Simulation summary

vdW-DF-cx run on Ag2Zn3Al3 (space group #155) finished: energy of formation = -0.02 eV/atom
evGW@r²SCAN run on 4H-zinc sulfide (space group #186), (11-20)-plane biaxial strain: +1% finished: computed band gap = 3.87 eV; vs expt.: unstrained ZnS (4H, P63mc): band gap 3.85 eV
SevenNet-l3i5 (machine-learned potential) run on Ru4CuAl3 (space group #166) finished: volume = 13.5 Å³/atom
r²SCAN run on Y2Fe2In (space group #65), (010)-plane biaxial strain: -0.8% finished: lattice constant a = 3.668 Å, lattice constant b = 13.65 Å, lattice constant c = 4.106 Å, density = 6.532 g/cm³, mean distance to the nearest neighbour = 2.575 Å, shortest distance from Fe to its first shell of neighbours = 2.090 Å
HSE06 run on PtNi3Cu3Al (space group #160) finished: energy of formation = -0.13 eV/atom
PBEsol run on Ag4CuAl3 (space group #10) finished: lowest optical phonon at the zone centre (negative if imaginary) = 52.97 cm⁻¹
optB88-vdW run on PtNb2S6 (space group #2), P-1-type ordering (remark: doubtful: it includes the strain energy of another functional's geometry) finished: energy relative to the C2/m order = 2.845 meV/atom
r²SCAN+D4+SOC run on C10H6Te2 (space group P-1), -2.4% biaxial strain in the (001) plane finished: computed smallest direct gap = 2.263 eV